Computed values

Within r2SCAN, Co_Sc at the Σ5 (310)[001] STGB in L1₂ Al3Sc (one impurity atom per 1.06 nm²) (remark: not checked against measurements; the solute relaxes over 1 Å off that site) is found to have an impurity segregation energy at the most favourable site with respect to a substitutional lattice site in bulk Al3Sc (negative = exothermic) of -1.58 eV. Within RPBE, W-for-Sc substitution at the coincidence-site-lattice interface of Al3Sc(111) with O-terminated α-quartz SiO2(0001) (A = 0.87 nm² per solute, coincidence lattice of 3:4 surface meshes, azimuthal rotation 30°, SiO2 strained by 1.7% and 1.7%) (remark: not checked against measurements; an idealized interface, with no sites tried inside the SiO2; the partner has distorted; a lower structure may exist) is found to have an impurity segregation energy at the most favourable site with respect to a substitutional lattice site in bulk Al3Sc (negative = exothermic) of -0.57 eV. Within PBEsol, Co occupying Al sites at the coincidence-lattice interface of Al3Sc(111) against Ta-terminated TaN(0001) (WC structure) (A = 0.87 nm² per solute, coincidence lattice of 1:4 surface meshes, azimuthal rotation 0°, TaN strained by -1.6% and -1.6%) (remark: not checked against measurements; an idealized interface, with no sites tried inside the TaN) is found to have an impurity segregation energy at the most favourable site with respect to a substitutional lattice site in bulk Al3Sc (negative = exothermic) of 0.47 eV.